Formula  Case  Theory  Remark  Zinc-67 quadrupolar coupling C_Q [MHz]
low-density a-InGaZnO4 (ρ = 4.75 g/cm³)  Zn atom (bonded to 3 O; to 4 O without the defect; 2.59 Å from the defect) at an O vacancy holding two H (charge +2; as one H on metal and a hydroxyl; the missing O was bonded to 1 In, 1 Ga and 1 Zn; nearest metals Ga at 1.8 Å, In at 2.1 Å, Zn at 2.6 Å, Ga at 3.1 Å and Zn at 3.8 Å)  HSE06 on r²SCAN geometries  such values missed their lab check; a learned potential made the glass  55.3